DFT results

We ran HSE06+D3(BJ) on monoclinic InSe (No. 12) and found that its volume is 25 Å³/atom. When lead cadmium sulfide (PbCd3S4) (No. 8) ((100) plane strained biaxially by +3%, remaining dimensions unchanged) is calculated with GLLB-SC, the calculated smallest direct gap is 2.560 eV.